Calculated properties

- an extra Cu atom in amorphous Y2Si2O7, charge +1, Fermi level at mid-gap, mean over cells' lowest sites: HSE06 on r2SCAN geometries (remark: not checked against measurements; a learned potential made the glass; the glass settled further in some cells) solution energy (against a free Cu atom) -2.26 eV
- TaN (space group P-6m2), F trapped at a vacancy of N, F next to 6 Ta and 8 N, including the vacancy's formation, F taken from HF with release of H2, removed N referred to the pure element: r2SCAN+rVV10 on rescaled r2SCAN geometries (remark: not checked against measurements) solution energy (without zero-point energy) 5.61 eV, solution energy (with zero-point energy from r2SCAN) 5.55 eV
- TiB2 (titanium diboride) (space group P6/mmm, #191), substitutional aluminum impurity at the boron site, rich limits set by the pure elements or spontaneous vacancies, ignoring other compounds: RPBE on r2SCAN geometries (remark: not checked against measurements; may not be converged with the cell's size) solution energy (Ti-rich, Al from bulk Al) 2.97 eV, solution energy (B-rich, Al from bulk Al) 4.52 eV
- interstitially incorporated Mo in H-containing amorphous SiOCN (11% H), charge +2, Fermi level at mid-gap, mean over cells' lowest sites: r2SCAN+rVV10 on r2SCAN geometries (remark: not checked against measurements; the glass is a bond-switching model; the glass settled further in some cells) solution energy (against bulk Mo) 5.16 eV, solution energy (against a free Mo atom) -0.83 eV
- SiCO glass without hydrogen (carbon content 9 at.%, represented by Si42C10O64), one triplet O2 molecule, at one cell's lowest site, centred 3.04 Å from the nearest atom of the undisturbed glass, closest contact O to O 3.07 Å: r2SCAN+rVV10 (remark: not checked against measurements; the glass is a bond-switching model; the search can miss sites where the gas takes an electron or reacts) solution energy (from the free gas, negative if bound) -0.32 eV, zero-point correction to the solution energy 0.02 eV
- normal-density amorphous SiO2 generated by bond switching, one CO molecule, at one cell's lowest site, centred 3.26 Å from the nearest atom of the undisturbed glass, closest contact C to O 3.13 Å: r2SCAN+rVV10 (remark: not checked against measurements; the glass is a bond-switching model) solution energy (from the free gas, negative if bound) -0.33 eV, zero-point correction to the solution energy 0.03 eV
- amorphous Al2SiO5, one Ar atom, at one cell's lowest site, centred 2.46 Å from the nearest atom of the undisturbed glass, closest contact Ar to O 2.73 Å: r2SCAN+rVV10 (remark: not checked against measurements; a learned potential made the glass) solution energy (from the free gas, negative if bound) 0.27 eV, zero-point correction to the solution energy 0.03 eV
- TaC (tantalum carbide) (space group Fm-3m, #225), interstitial nickel atom: PBEsol on r2SCAN geometries (remark: not checked against measurements) solution energy (against bulk Ni) 4.62 eV